DFT results

We ran HISS on interstitial H near the Si(001)/Si4O5N2 interface (0.5 Å into the Si from interface 2, bonded to 1 N at charge +1, bonded to 1 Si at charge -1) (remark: one site in one model; one charge is only metastable; its depth differs with its charge; the same calculation in HSE06 missed its lab check) and found that its (+1/0) charge transition level above the Si VBM is 1.73 eV.
When O interstitial in 5:1:3 (In:Ga:Zn) amorphous In-Ga-Zn oxide (at a site where it rests at charge 0 as a peroxide ion, with O bonded to Zn at 2.03 Å, In at 2.18 Å, In at 2.65 Å, and O bonded to In at 2.10 Å, In at 2.16 Å, Fermi level at the conduction band minimum, against ½O2) is calculated with HISS (remark: a learned potential made the glass; not checked against measurements, and a related check on crystals missed; one site in one model), the energy of formation for charge state 0 is 1.05 eV and the energy of formation for charge state -2 is -1.07 eV.
We ran r2SCAN on the hcp Ru(0001) / Al-terminated Cmmm Al2Ti(001) junction (listed from the bottom up, matched at 15:4 surface cells, strained by up to 1.8%, each crystal's close-packed rows turned from the last one's by 13°) (remark: an idealized interface) and found that its d_⊥ between lower Ru and upper Al2Ti is 2.16 angstrom and its minimum Ru-Al interatomic distance, lower Ru to upper Al2Ti is 2.39 angstrom.
When tetragonal (P42/nmc) ZrO2 with Mg on 3.12% of the cation sites and compensating vacancies on 1.56% of the O sites (clamped to the polar phase's (001) plane at -2% biaxial strain, in its own lowest orientation, one quasi-random Zr31MgO63 cell) is calculated with r2SCAN+rVV10, the effective coordination number (ECN) of Mg is 5.5, the average bond length of Mg is 2.106 angstrom, the effective coordination number (ECN) of Zr is 6.9, the average bond length of Zr is 2.148 angstrom, the effective coordination number (ECN) of O is 3.5 and the average bond length of O is 2.148 angstrom.